Formula & Space group & System & Functional & Remark & Result \\
\hline
pristine CoSi$_{2}$(111) terminated by a complete Si–Co–Si triple layer & - & C atom (in C4H12NSi; bonded to 3 H and C; one of 2 alike) of reacted SiH3(NEt2) (split into C4H12NSi (on Co and Si) and H (on Co and Si)), coverage 0.91 × 10¹⁴ cm⁻² & PBEsol ΔSCF on r2SCAN+rVV10 geometries & not checked against measurements; other products may be lower & core-level C 1s binding-energy shift (relative to C bonded to 3 H and C in gaseous SiH3(NEt2), after adding the adsorbate-free surface's work function) -0.60 eV \\
antipolar Pbca phase of HfO$_{2}$ with 3.12% of the cations replaced by Al, another 3.12% by Sc and 1.56% of the O atoms removed for charge compensation & - & 0 GPa, Hf$_{30}$AlScO$_{63}$ quasirandom supercell, single configuration & DFT-r2SCAN & not checked against measurements & smallest pseudocubic lattice constant 5.003 Å; intermediate pseudocubic lattice constant 5.045 Å; long-axis lattice parameter of the pseudocubic cell 5.217 Å \\
monoclinic ScAl$_{7}$N$_{8}$ & Cm & Ta$_{\mathrm{Al}}$, ordered alloy, Wyckoff position 2a, coordinated by 4 N at an average distance of 1.91 Å, chemical potentials referenced to the elemental phases & r2SCAN with HSE06 band edges & not checked against measurements & ΔH$_{f}$ (E$_{F}$ = E$_{VBM}$ + E$_{g}$/2) 1.74 eV; defect charge state q (E$_{F}$ at midgap) 2 e \\
a-InGaZnO$_{4}$ (6.9 OH/nm²) & - & N atom (in C10H31N5Ta; bonded to 2 C and Ta, and to Ga of the surface) of reacted Ta(NMe2)5 (turned into C10H31N5Ta (with H from the slab, on Ga and O)), coverage 0.86 × 10¹⁴ cm⁻² & PBEsol ΔSCF on r2SCAN+rVV10 geometries & not checked against measurements; one small patch, and a learned potential made the glass; the surface is metastable, as it has a lower form; other products may be lower & core-level N 1s binding-energy shift (relative to N bonded to 2 C and Ta in gaseous Ta(NMe2)5, the mean over its unlike such atoms) 0.49 eV \\